Computed values

BaAl2C2 in P-3m1 | DFT (LDA) | formation energy -0.01 eV per atom
Zr2Br5Cl in Amm2 | MS1 (remark: doubtful: it includes the strain energy of another functional's geometry) | formation energy -1.59 eV per atom